DFT results

- substrate-free ZrO2 film 8 cation layers thick, cut parallel to the (-101) plane of the monoclinic P21/c crystal, H2O uptake: 5 per 35 Å² per face: one-shot HSE06 on r²SCAN+rVV10 orbitals and geometries (remark: not checked against measurements; some molecules are loosely bound and turn easily; sensitive to the arrangement of H; the k-mesh can miss a band edge) ionisation energy (mean of both faces) 7.01 eV, electron affinity (mean of both faces) 1.62 eV, theoretical band gap (counting any surface states) 5.39 eV
- antipolar Pbca HfO2 (010) slab in vacuum (6 cation layers), planes indexed using lattice constants 10.0, 5.2, 5.0 Å, after adsorption of 5 H2O on each face of the 50 Å² cell: r²SCAN+rVV10 (remark: the same calculation in HSE06 missed its lab check; some molecules are loosely bound and turn easily; sensitive to the arrangement of H; the k-mesh can miss a band edge) ionisation energy (from the bulk band edge, mean of both faces) 5.95 eV